We ran r2SCAN on WCo3 (P-6m2) and found that its Re ε_r at 633 nm wavelength is -15 and its imaginary dielectric function ε_2(633 nm) is 38.
When YPd2In (P6_3/mmc, #194) is calculated with r2SCAN, the Re ε_r at 633 nm wavelength is -4.8 and the imaginary dielectric function ε_2(633 nm) is 6.3.
When Zr3NbAl8 (R3m, #160) is calculated with r2SCAN, the Re ε_r at 633 nm wavelength is 3.8 and the imaginary dielectric function ε_2(633 nm) is 27.
We ran r2SCAN on Y2Ta2C3 (C2/m) and found that its Re ε_r at 633 nm wavelength is 2.4 and its imaginary dielectric function ε_2(633 nm) is 15.
When Ca4Pd2PtAg (R-3m) is calculated with r2SCAN, the Re ε_r at 633 nm wavelength is -12 and the imaginary dielectric function ε_2(633 nm) is 9.5.
When SrY2Pt9 (R-3m, #166) is calculated with r2SCAN, the Re ε_r at 633 nm wavelength is -7.2 and the imaginary dielectric function ε_2(633 nm) is 25.
When RbPtPb2 (Cmcm, #63) is calculated with r2SCAN, the Re ε_r at 633 nm wavelength is 2.7 and the imaginary dielectric function ε_2(633 nm) is 16.
When CaFeSn3 (I4mm) is calculated with r2SCAN, the Re ε_r at 633 nm wavelength is 0.10 and the imaginary dielectric function ε_2(633 nm) is 26.
When ScCoIrSi2 (I-4m2, #119) is calculated with r2SCAN, the Re ε_r at 633 nm wavelength is -3.7 and the imaginary dielectric function ε_2(633 nm) is 18.
When Ta4MoAs4 (I4/m, #87) is calculated with r2SCAN, the Re ε_r at 633 nm wavelength is 4.4 and the imaginary dielectric function ε_2(633 nm) is 20.
We ran r2SCAN on Cu2Au3Zn (Cmmm) and found that its Re ε_r at 633 nm wavelength is -14 and its imaginary dielectric function ε_2(633 nm) is 3.5.
When Hf2MnRu (P4/mmm, #123) is calculated with r2SCAN, the Re ε_r at 633 nm wavelength is 2.6 and the imaginary dielectric function ε_2(633 nm) is 16.
When Ta2PtSe6 (C2/m, #12) is calculated with r²SCAN+rVV10, the Re ε_r at 633 nm wavelength is 11 and the imaginary dielectric function ε_2(633 nm) is 6.4.
We ran r2SCAN on La3Ag2Au4 (C2/m, #12) and found that its Re ε_r at 633 nm wavelength is -7.4 and its imaginary dielectric function ε_2(633 nm) is 7.8.
We ran r2SCAN on Ca3AuZn (C2/m, #12) and found that its Re ε_r at 633 nm wavelength is -10 and its imaginary dielectric function ε_2(633 nm) is 7.4.
When La3Au4Si4 (Immm, #71) is calculated with r2SCAN, the Re ε_r at 633 nm wavelength is 5.1 and the imaginary dielectric function ε_2(633 nm) is 23.